compound  system  theory  remark  result
gaseous BH2(NMe2)  name: (dimethylamino)borane  binary-encounter-Bethe (BEB) theory on G0W0 levels//ωB97X-D3(BJ)  this method missed its lab check  maximum total electron-impact ionization cross section 10.8 Å²
C54-TiSi$_{2}$(111) surface step Si$_{2}$H$_{6}$(a) → SiH$_{3}$SiH$_{2}$(a) + H(a) (Si-terminated, 10.3 CH$_{3}$/nm² preadsorbed)  1.36 nm² cell  optB88-vdW//rev-vdW-DF2  the same calculation in rev-vdW-DF2 missed its lab check on clean surfaces' barriers; the layer has a lower arrangement that the search missed; the surface itself rearranges; counts from the reactant's rearranged layer; may include a further rebuilding of the surface; the barrier may be too low, as DFT didn't follow the whole path  E$_{TS}$ relative to the gas-phase reactant 1.86 eV